## CrAsO4 in I4_1md
r2SCAN+U results
energy above hull: 26 meV/atom
density: 5.51 g/cm³

## KTl2YBr6 in R3
r2SCAN+rVV10 results
electron density of states mass: 7.9 m_e
effective density of conduction states at 300 K: 5.6e+20 per cm³
distance to the next conduction band: 0.10 eV
hole mass: 5.6 m_e
hole density of states mass: 5.9 m_e
effective density of valence states at 300 K: 3.6e+20 per cm³

## TiW in P2_1/m
DFT-r2SCAN results
states at Fermi level with spin-orbit coupling: 1.06 per eV per atom
cohesive energy with spin-orbit coupling: 6.10 eV/atom

## Zn2GaO2N in Cmc2_1
DFT-r2SCAN results
energy above hull: 18 meV/atom
cohesive energy: 4.01 eV/atom
density: 5.83 g/cm³